Calculated properties

Crystal	Symmetry	Case	experiment	Method	Remark	Result
(001) orthorhombic NbPS surface	#71	12.0 Å film	-	optB88-vdW	-	work function Φ 5.4 eV
hexagonal NbWS$_2$Se$_2$	#187	tantalum on the niobium site, 1 in 4	-	vdW-DF-cx	-	DOS near E$_F$ (about ±0.4 eV) 0.392 states/eV per atom
(101) tetragonal RhPt surface	#123	11.3 Å film	-	LDA	-	DOS near E$_F$ (about ±0.2 eV) 1.905 states/eV per atom
β-TiCl$_3$	-	-	-	r2SCAN+rVV10	doubtful	DOS near E$_F$ (about ±0.4 eV) 0.383 states/eV per atom; spin polarization near the Fermi level 28.61 %
Cr2S3	R-3	-	ordered moment = 1.36 μB (β, for Cr, 4.2 K, Cr II site)	LDA	-	largest on-site spin moment 2.044 Bohr magnetons
Pt5Au3	I4/mmm	neutral Pt-on-Au antisite (next to 4 Au and 8 Pt), 32-atom cell, Au-rich	-	r²SCAN	-	formation energy -0.1 eV
(11$\bar{2}$0) hexagonal CsVBr$_3$ surface	#194	7.5 Å film	-	SCAN	not the ground state	electron affinity χ 2.1 eV
rhombohedral HgZnSSe	#160	neutral selenium vacancy, 28-atom cell	-	PBE	-	average nearest-neighbor outward relaxation at the defect site -0.180 angstrom; maximum change in position of a host atom 2.149 angstrom